crystal; symmetry; functional; formation energy [eV/atom]
Ba2NI; R-3m, rhombohedral; LAK; -1.3
calcium lead sulfide (CaPbS2); R-3m, rhombohedral; PBE; -1.3